Calculated properties

A Ge-on-Si substitution adjacent to a K interstitial defect in alpha-quartz silicon dioxide (charge +1, atom: K with 9 O at 2.42 to 3.22 Å, 3 Si at 2.92 to 3.08 Å and 1 Ge at 3.07 Å, part of the defect) was studied in r2SCAN ΔSCF (remark: such values missed their lab check, which had only other elements), where its K 2p binding energy minus that of interstitial potassium in charge state +1 equals -0.04 eV, its initial-state K 2p binding-energy shift with respect to the K interstitial with charge +1 equals -0.01 eV and its final-state relaxation contribution to the K 2p BE shift (reference: K interstitial at charge +1) equals -0.03 eV.